DFT results

compound	case	method	remark	result
clean (0001) surface of ruthenium	reaction HfCl4 → HfCl3* + Cl* at a full inhibitor layer of methanethiol (bound by MeSH → CH3S* + ½ H2; 6.3 per nm²), less one molecule per cell,, 1.57 nm² periodic slab model	r2SCAN+rVV10	an unconfirmed saddle; the inhibitors move aside, over an unknown barrier	reacting Hf-Cl distance at the transition state 3.47 Å; reacting Hf-Ru distance at the transition state 2.87 Å; reacting Cl-Ru distance at the transition state 3.19 Å
clean (111) surface of copper	reaction HfCl4 → HfCl3* + Cl* at a full inhibitor layer of CF3COOH (bound by CF3COOH → C2O2F3* + ½ H2; 6.1 per nm²), less one molecule per cell,, 1.48 nm² periodic slab model	r2SCAN+rVV10	the inhibitors move aside, over an unknown barrier	reacting Hf-Cl distance at the transition state 3.29 Å; reacting Cl-Cu distance at the transition state 3.07 Å
clean (110) surface of tungsten	reaction HfCl4 → HfCl3* + Cl* at a full inhibitor layer of HCOOH (bound by HCOOH → CHO2* + ½ H2; 7.4 per nm²), less one molecule per cell,, 1.48 nm² periodic slab model	r2SCAN+rVV10	-	reacting Hf-Cl distance at the transition state 2.94 Å; reacting Hf-W distance at the transition state 4.31 Å; reacting Cl-W distance at the transition state 2.49 Å